Within r2SCAN, Co4RuWSi4 (Cmmm) is found to have a mean nearest-neighbour (NN) distance of ruthenium for a coordination number of 16 of 2.883 angstrom.